Calculated properties

As measured, unstrained WO3 (P21/c) has an electron mass of 0.9 m_e (298 K, approximate value). We ran GGA-PBEsol on tungsten trioxide (WO3) (P-42_1m, #113) (uniaxially strained by -2.4% along [001]) and found that its mean electron mass is 0.40 electron masses.
We ran N12 on SnGe2C3Si2 (P1, #1) and found that its energy of formation is 0.40 eV per atom.